At the r2SCAN level, BaTi(PO4)2 [C2/m] shows an optical dielectric constant of 3.33, an ionic dielectric constant of 9.94, a n of 1.82, a linear birefringence of 0.080, a reflectivity below the band gap of 0.085 and an electronic part of the polarisability (α_el) of 17.4 Å³ per formula unit.
According to r2SCAN, SrAg2Si2 [I4/mmm] has an average linear CTE at 100 K of 12.2 ppm/K, an average linear CTE at 200 K of 15.9 ppm/K, an average linear CTE at 300 K of 16.9 ppm/K, an average linear CTE at 400 K of 17.3 ppm/K, an average linear CTE at 500 K of 17.6 ppm/K and an average linear CTE at 700 K of 17.8 ppm/K.